With r²SCAN, we obtain for Al2InN3 (Cmc2_1) a density of 4.92 g/cm³, an energy above competing phases of 8 meV/atom and a cohesive energy of 5.11 eV/atom.

Calculations on SnZnAg2S4 (I-4) with r2SCAN+rVV10 yield a density of 4.85 g/cm³, an energy above competing phases of 8 meV/atom and a cohesive energy of 3.46 eV/atom. Measurements on it find a density of 4.822 g/cm³ (pirquitasite, X-ray density, natural mineral).

Calculations on LaSi2P6 (Cmc2_1) with r2SCAN+rVV10 yield a density of 3.39 g/cm³, an energy above competing phases of -18 meV/atom and a cohesive energy of 4.48 eV/atom.

Calculations on CdHg4Se5 (I-4m2) with r2SCAN+rVV10 yield a density of 7.53 g/cm³, an energy above competing phases of 22 meV/atom and a cohesive energy of 2.11 eV/atom.

Calculations on V5Ca3O12 (R-3c) with r2SCAN+U yield a density of 3.93 g/cm³ and an energy above competing phases of -1 meV/atom.

Calculations on Ta4Sr5O15 (P-3m1) with r²SCAN yield a density of 7.27 g/cm³, an energy above competing phases of 14 meV/atom and a cohesive energy of 6.79 eV/atom.

Calculations on LaNiP (P63/mmc) with r²SCAN yield a density of 6.60 g/cm³, an energy above competing phases of 11 meV/atom, a cohesive energy of 5.26 eV/atom and a states at Fermi level of 0.50 per eV per atom.

With r²SCAN, we obtain for CoTmB (P4/nmm) a density of 8.83 g/cm³, an energy above competing phases of 4 meV/atom and a states at Fermi level of 0.37 per eV per atom.

Calculations on IrPS (P2_13) with r2SCAN+rVV10 yield a density of 9.38 g/cm³, an energy above competing phases of 14 meV/atom and a cohesive energy of 5.62 eV/atom. In experiments on IrPS (pyrite type), the density is 9.4 g/cm³ (298 K, X-ray density).

Calculations on Sn3SiO8 (P3_221) with r²SCAN yield a density of 4.55 g/cm³, an energy above competing phases of 320 meV/atom and a cohesive energy of 4.94 eV/atom.

With r2SCAN+rVV10, we obtain for AlYSe3 (P2_1/c) a density of 4.52 g/cm³, an energy above competing phases of 32 meV/atom and a cohesive energy of 4.80 eV/atom.

Calculations on TiLu2O5 (Ama2) with r²SCAN yield a density of 7.13 g/cm³, an energy above competing phases of 63 meV/atom and a cohesive energy of 7.08 eV/atom.